Simulation summary

formula & symmetry & case & functional & remark & result \\
\hline
Cu4As6N12O & I-43m & - & MS1 & doubtful: the average over energy may be far from the value at the Fermi level itself, and can even change the other way & density of states within about 0.4 eV of the Fermi energy 0.404 states/eV per atom; spin polarization near EF -80.27 % \\
MnRuRhGa & R3m & at 3 GPa & r²SCAN & - & density of states within about 0.4 eV of the Fermi energy 0.501 states/eV per atom; max. atomic spin moment ms 3.585 μB \\
Y3TiAl2O9 & P-3m1 & on the lattice of La3TiAl2O9 & GGA-PBEsol & - & density of states within about 0.4 eV of the Fermi energy 0.340 states/eV per atom; spin polarization near EF 37.55 %; max. atomic spin moment ms 0.408 μB \\
CrFeB2 & Cmcm & - & GGA-PBEsol & - & density of states within about 0.4 eV of the Fermi energy 0.692 states/eV per atom; spin polarization near EF -18.77 %; max. atomic spin moment ms 1.576 μB \\
PbNb6S16 & Amm2 & at 1 GPa & GGA-PBEsol & - & density of states within about 0.4 eV of the Fermi energy 0.346 states/eV per atom \\
Sc₂Co₉Ga & P4/mmm & - & r²SCAN & - & density of states within about 0.4 eV of the Fermi energy 0.682 states/eV per atom; spin polarization near EF -71.31 %; C11 147.5 GPa; C12 105.6 GPa; C13 151.4 GPa; C33 170.4 GPa \\
FeTi2S4 & Fd-3m & at 6 GPa & r²SCAN & - & density of states within about 0.4 eV of the Fermi energy 0.672 states/eV per atom; spin polarization near EF 3.85 %; max. atomic spin moment ms 2.585 μB \\
HfZrTi6N8 & Fmmm & - & revTPSS & - & density of states within about 0.4 eV of the Fermi energy 0.399 states/eV per atom \\
TaCoSi & Pnma & - & TPSS & - & density of states within about 0.4 eV of the Fermi energy 0.448 states/eV per atom \\
paramontroseite vanadium dioxide & - & -1% uniaxial strain parallel to [001] & r²SCAN & - & density of states within about 0.4 eV of the Fermi energy 0.414 states/eV per atom; spin polarization near EF 99.93 %; max. atomic spin moment ms 0.848 μB; strain energy 0.292 meV per atom; uniaxial stress σ (positive in tension) -0.793 GPa \\
Sc4ZrO & C2/c & +3% uniaxial strain along [100] & r²SCAN & - & density of states within about 0.4 eV of the Fermi energy 1.083 states/eV per atom; strain energy 6.634 meV per atom; uniaxial stress σ (positive in tension) 3.531 GPa \\
Nb5Ir7 & Pmm2 & +2.4% biaxial strain in the (001) plane & r²SCAN & - & density of states within about 0.4 eV of the Fermi energy 0.823 states/eV per atom; strain energy 24.55 meV per atom; mean in-plane stress σ∥ (positive = tensile) 9.629 GPa \\
Co₂₁Ga₂B₆ & Fm3̄m & under 4 GPa & r²SCAN & - & density of states within about 0.4 eV of the Fermi energy 0.920 states/eV per atom; spin polarization near EF -59.87 %; max. atomic spin moment ms 2.027 μB \\
Mn₂IrRh₂PtAl₂ & P4̄m2 & ordering with P4̄m2 symmetry, 100% of pairs unlike & DFT-LDA & - & density of states within about 0.4 eV of the Fermi energy 0.457 states/eV per atom; spin polarization near EF 38.51 %; max. atomic spin moment ms 3.462 μB \\
BaMn2PSb & I4mm & spins alternating (100) planes & r²SCAN & - & density of states within about 0.4 eV of the Fermi energy 0.227 states/eV per atom; max. atomic spin moment ms 3.563 μB \\
SnSTe & Pm & ordering with Pm symmetry, 63% of pairs unlike & HSE & doubtful: a label or description may not fit the structure that was computed & density of states within about 0.4 eV of the Fermi energy 0.100 states/eV per atom \\
W₂Pt₂AgAu & Imma & - & OFR2 & - & density of states within about 0.4 eV of the Fermi energy 0.426 states/eV per atom \\
YNiAl₃ & Pnma & -0.75% uniaxial strain parallel to [010] & DFT-LDA & - & density of states within about 0.4 eV of the Fermi energy 0.454 states/eV per atom \\
C₁₀H₆As₄O₄ & Fmmm & - & optB88-vdW & - & density of states within about 0.4 eV of the Fermi energy 0.062 states/eV per atom \\
YNiS₃ & Pnma & -3% equibiaxial strain in (001), other strain components zero & r²SCAN & - & density of states within about 0.4 eV of the Fermi energy 0.407 states/eV per atom \\
Ca2Ag8BiSb & P-4m2 & +6.75% shear strain between [100] and [001] & r²SCAN & - & density of states within about 0.4 eV of the Fermi energy 0.333 states/eV per atom; strain energy 8.370 meV per atom; shear component of the stress tensor 1.796 GPa \\
FePt₆Ni & P4/mmm & +4.5% equibiaxial strain in (001), other strain components zero & r²SCAN & - & density of states within about 0.4 eV of the Fermi energy 1.059 states/eV per atom; spin polarization near EF -21.41 %; max. atomic spin moment ms 3.585 μB \\
Ta₇Pt₆ & R3̄m & -1% uniaxial strain parallel to [112̄0] & r²SCAN & - & density of states within about 0.4 eV of the Fermi energy 0.650 states/eV per atom; strain energy 2.255 meV per atom; uniaxial stress σ (positive in tension) -4.367 GPa \\
NiCo₃Si₈ & Cmmm & (001) biaxial strain, ε = -1.6% & r²SCAN & - & density of states within about 0.4 eV of the Fermi energy 0.257 states/eV per atom; strain energy 7.218 meV per atom; mean in-plane stress σ∥ (positive = tensile) -5.915 GPa \\